* bare Cu(111) surface, reaction [CH2S]H* + RuO4 → [CH2S]ORuO2(OH)* at a full inhibitor layer of methanethiol (bound by MeSH → CH3S* + ½ H2; 6.1 per nm²), supercell area 1.48 nm², p_gas = 10 Pa: transition-state theory on rev-vdW-DF2//r2SCAN+rVV10 (remark: not checked against measurements; the adsorbed precursor is ionized, so this holds only at about one per cell; with estimated vibrations) log k (base 10, k in s⁻¹) for the surface reaction from the adsorbed state at 250 °C 1.9